DFT results

crystal  case  method  remark  result
O-terminated TiN(111) (1 ML of O on the sites of the next N layer, with H on one third of the O atoms)  surface O atom (bonded to 2 H; accepting an H bond from O, donating 2 H bonds to O; 2.1 Å above the adsorbate-free surface's top heavy atom) beside reacted OH (split into O (on Ti) and H2O (with OH from the slab, with no bond to the surface)), surface coverage 1.08 nm⁻²  r²SCAN ΔSCF on r²SCAN+rVV10 geometries  its lab check passed, but had no case like this; an idealized termination; other products may be lower  E_B(O 1s) (E_F = 0, calibrated to one experimental line) 533.66 eV
amorphous SiO2 with 4.1 OH per 100 Å² of surface  tricarbonyl(trimethylenemethane)ruthenium adsorbed on a full inhibitor layer of HCOOH (bound by HCOOH + OH* → CHO2* + H2O; 4.1 per nm²), less one molecule per cell,, lateral cell area: 1.45 nm²  rev-vdW-DF2//r²SCAN+rVV10  not checked against measurements; one patch of a glass that a learned potential made; the slab has a lower form  ΔE_ads for the molecularly adsorbed state (negative = stable) -0.46 eV